Computed values

- CaMg5Sb4 (P-3m1): r²SCAN+rVV10 shifted to the HSE06 gap refractive index extrapolated to infinite wavelength 3.20, clamped-ion dielectric permittivity ε(∞) 10.2, refractive index at a wavelength of 589 nm 4.01, long-wavelength birefringence 0.113, Δn(589 nm) 0.493, photon energy hν at the 1 per micron onset of direct absorption 2.06 eV
- Ca2SnIrO6 (P21/c): r²SCAN shifted to the HSE06 gap refractive index extrapolated to infinite wavelength 2.45, clamped-ion dielectric permittivity ε(∞) 6.02, refractive index at a wavelength of 589 nm 1.43, long-wavelength birefringence 0.158, Δn(589 nm) 1.414, photon energy hν at the 1 per micron onset of direct absorption 1.73 eV
- Rb2BeO2 (P2_1/c): r²SCAN shifted to the HSE06 gap refractive index extrapolated to infinite wavelength 1.64, clamped-ion dielectric permittivity ε(∞) 2.70, refractive index at a wavelength of 589 nm 1.66, long-wavelength birefringence 0.019, Δn(589 nm) 0.023, Abbe value 43
- Cs6HCl3F2 (C2/m): r²SCAN+rVV10 shifted to the HSE06 gap refractive index extrapolated to infinite wavelength 1.60, clamped-ion dielectric permittivity ε(∞) 2.56, refractive index at a wavelength of 589 nm 1.62, long-wavelength birefringence 0.009, Δn(589 nm) 0.010, Abbe value 42